Computed values

(0001) face of wurtzite-structure ZnO after hydroxylation, carrying 5.6 OH bridges per nm², surface Zn atom (bonded to 4 O; 1.3 Å below the adsorbate-free surface's top heavy atom; one of 2 alike) beside intact adsorbed AlCl3, at a coverage of 0.92/nm²; PBEsol ΔSCF on r2SCAN+rVV10 geometries (remark: its lab check passed, but had no case like this; the slab has an unscreened polarization field; partly dissociated, with a bond stretched by over 18%; the slab's own field lowers the top's lines by roughly 0.2 eV against the substrate's; its calibration, in a metal, may not carry over; at best metastable, as a reacted form is lower; a bond of the surface opens); Zn 2p3/2 binding energy (referenced to the vacuum level of the adsorbate-free surface, calibrated to one measured line) 1024.62 eV